SnCl4 + SiH2Cl2 → SnHCl3 + SiHCl3 (gas-phase ligand exchange) / r2SCAN-D4//ωB97X-D3(BJ) (remark: not checked against measurements) / activation enthalpy at 298 K (from separated reactants, singlet path): 113.9 kJ/mol
the gas-phase reaction cyclo[CHCHCHCHCHCHCHCH] → cyclo[CCHCHCCHCHCHCH] + H2 / CCSD(T)//PBE0-D3(BJ) (remark: the same calculation in ωB97M-V missed its lab check on main-group barriers) / activation enthalpy at 298 K (one step): 458.6 kJ/mol
gas-phase reaction Si(CH3)3(N(CH3)2) + Si(NH2)(OSiH3)3 → Si(CH3)3(NHSi(OSiH3)3) + HN(CH3)2, second reactant: a molecular model of an amino group on oxide; surface modeled: silicon oxynitride / PBE0-D3(BJ)//ωB97X-D3(BJ) (remark: not checked against measurements) / activation enthalpy at 298 K (from separated reactants, singlet path): 92.9 kJ/mol
gas-phase reaction Ru(tmm)(CO)2 + Si(OH)(NH2)3 → RuH(OSi(NH2)3)(tmm)(CO)2, second reactant: a molecular model of a silanol on nitride; surface modeled: silicon nitride; tmm: trimethylenemethane / PBE0-D3(BJ)//ωB97X-D3(BJ) (remark: not checked against measurements) / activation enthalpy at 298 K (from separated reactants, triplet path): 184.7 kJ/mol
homogeneous gas reaction IrCl(CO)3 + H → Ir(CO)3 + HCl (abstraction by H) / ωB97M-V//ωB97X-D3(BJ) (remark: this method missed its lab check on activation energies; strong spin-orbit coupling is left out) / activation enthalpy at 298 K (from separated reactants, doublet path): -26.8 kJ/mol
gas-phase reaction MoOF4 + CH3OH → MoO(CH3O)F3 + HF / PW6B95-D3(BJ)//ωB97X-D3(BJ) (remark: the same calculation in ωB97M-V missed its lab check on activation energies) / activation enthalpy at 298 K (from separated reactants, singlet path): 7.6 kJ/mol
vapor-phase conversion of RhCl(PF3) into RhH(CH3)Cl(PF3) via CH4 oxidative addition / PW6B95-D3(BJ)//ωB97X-D3(BJ) (remark: the same calculation in ωB97M-V missed its lab check on activation energies) / activation enthalpy at 298 K (from separated reactants, singlet path): 7.7 kJ/mol
gas-phase reaction In(iPr-amd) + H2O → In(OH) + HiPr-amd, iPr-amd: N,N'-diisopropylacetamidinato / PBE0-D3(BJ) (remark: not checked against measurements; the saddle lies below the separated products; the reactants first form a complex; the barrier from the reactants' complex may be much higher) / activation enthalpy at 298 K (one step, from separated reactants): -27.3 kJ/mol / activation entropy at 298 K and 1 bar (one step, from separated reactants): -170 J/(mol K)